Simulation summary

| formula | space group | method | formation energy [eV per atom] | observed |
|---|---|---|---|---|
| La2H3 | R-3m | r2SCAN+rVV10 | -0.54 | - |
| Ba3LuSb2O9 | #12 | DFT-r2SCAN | -2.70 | - |
| Cs2(NO2)Cl | #25 | HSE06+D3 | -1.40 | - |
| tin oxide SnO | #45 | r2SCAN+rVV10 | -1.40 | SnO (tetragonal, P4/nmm): formation enthalpy -286 kJ/mol |
| titanium vanadium germanide TiVGe | #129 | DFT-r2SCAN | -0.63 | - |
| Li2Ni2TiO5 | P-1 | r2SCAN+U | -2.20 | - |
| thorium magnesium aluminum hydride ThMgAlH | #187 | DFT-r2SCAN | -0.26 | - |
| LuIr2B2 | I4/mmm | DFT-r2SCAN | -0.76 | - |